Calculated properties

When the etch step (*O)3Si(OH) + HF(g) → (*O)3SiF + H2O(g) (HF replacing OH) on amorphous SiO<sub>2</sub> with a surface OH concentration of 4.1 × 10¹⁴ cm⁻² (at a site where one Si atom starts bonded to O at 1.59, O at 1.61, O at 1.64, O at 1.65 Å, 1.45 nm² cell) is calculated with ωB97M-V//r2SCAN+rVV10 (remark: not checked against measurements; one patch of a glass that a learned potential made; one site of one small amorphous model; the surface is metastable, as it has a lower form), the adsorption energy before reaction (negative if bound) is -0.62 eV, the ΔE<sub>rxn</sub> (separated reactants → separated products) is -0.17 eV, the ΔE<sub>rxn</sub> (separated reactants → separated products, most favourable site found) is -0.29 eV, the reaction energy from the separated reactants to the adsorbed products, before desorption is -0.81 eV and the E<sub>des</sub> of the gaseous product is 0.64 eV.

When the reaction SiH3CH3(g) → SiH2CH3* + H* (dissociative adsorption) at the two atoms of the upper terrace's last dimer (bare Si and bare Si) on H-covered Si(001)-(2×1) with rebonded SB step edges, apart from the reacting sites (4.73 nm² cell) is calculated with HSE06-D3(BJ)//r2SCAN+rVV10 with a CCSD(T) cluster correction (remark: not checked against measurements), the adsorption energy before reaction (negative if bound) is -0.20 eV and the reaction energy ΔE, separated reactants → product is -2.22 eV.